Computed values

| Formula | System | Method | Remark | A_iso(¹⁷⁷Hf) [MHz] | Dipolar ¹⁷⁷Hf hyperfine coupling constant T (A∥ = a_iso + 2T) [MHz] |
|---|---|---|---|---|---|
| baddeleyite-type HfO₂ | W–La defect pair (W_{Hf}–La_{Hf}), charge +2, spin 1/2, about C1 symmetry, nucleus: Hf with 7 O at 2.01 to 2.56 Å, 2.56 Å from the atom with the most spin | PBEsol on HSE06 geometries | the isotropic part lacks core polarization | -13.2 | -0.59 |